DFT results

Formula & Space group & Case & Theory & Remark & Result \\
\hline
Y$_{2}$GaIrW$_{2}$O$_{12}$ & Pc & - & r²SCAN & - & shear elastic modulus 86 GPa; tensile modulus 223 GPa \\
HgZn$_{4}$BeTe$_{6}$ & C222 & (011) face & r2SCAN+rVV10 & - & surface energy γ 0.4 J m⁻² \\
TaSmNd2N4 & C2/c & - & GGA-PBEsol & 4f moments left out & total magnetic moment per atom 0.0 μB per atom \\
ReFeB$_{4}$ & Pmma & - & GGA-PBEsol & - & largest atomic magnetic moment 0.38 μ_B; magnetization 0.00 T; abs((N_↑ − N_↓)/(N_↑ + N_↓)) at E$_{F}$ 0.00 %; energy change from FM to the most stable non-FM ordering -7 meV per magnetic atom \\
Zr$_{9}$Ta$_{3}$Pd$_{32}$Al$_{14}$ & Cmm2 & - & r²SCAN & - & ΔH$_{f}$ -0.8 eV per atom \\
MgSiTeO$_{6}$ & P312 & - & r²SCAN & - & bulk modulus 149 GPa \\
Ba$_{2}$O & Ibam & - & r²SCAN & - & ρ 3.24 g/cm3; cohesive energy per atom 4.18 eV per atom; total DOS at the Fermi energy 0.57 per eV per atom \\
Ba$_{5}$Cr$_{2}$O$_{7}$ & Immm & - & HSE & - & calculated direct gap E$_{g}$^dir 1.95 eV \\
LaDyO$_{2}$Cl$_{2}$ & Pmma & - & r2SCAN+rVV10 & - & mean atomic volume 18 Å³/atom \\
Ta3In & P4/nmm & (001) surface & r²SCAN & - & surface energy γ 0.3 J m⁻² \\
Ta$_{7}$Nb$_{12}$N$_{20}$ & P$\bar{6}$m2 & - & r²SCAN & - & mean atomic volume 11 Å³/atom \\
RbNbSe$_{2}$ & P2$_{1}$/m & - & r2SCAN+rVV10 & - & ρ 5.75 g/cm3; energy above the convex hull of competing phases 95 meV atom⁻¹; cohesive energy per atom 4.36 eV per atom; total DOS at the Fermi energy 0.31 per eV per atom \\
RaBaGaTaO$_{6}$ & F$\bar{4}$3m & - & r²SCAN & - & bulk modulus 168 GPa \\
Ca$_{2}$V$_{3}$O$_{8}$ & C2/m & (22$\bar{1}$) face & r²SCAN & - & surface energy γ 0.8 J m⁻² \\
Ru$_{3}$BeO & P3m1 & - & r²SCAN & - & ρ 9.98 g/cm3; energy above the convex hull of competing phases 60 meV atom⁻¹; cohesive energy per atom 6.24 eV per atom; total DOS at the Fermi energy 0.49 per eV per atom \\
Co$_{9}$Ge & Cmmm & - & r²SCAN & - & largest atomic magnetic moment 1.97 μ_B; magnetization 1.66 T; abs((N_↑ − N_↓)/(N_↑ + N_↓)) at E$_{F}$ 50 %; energy change from FM to the most stable non-FM ordering 91 meV per magnetic atom \\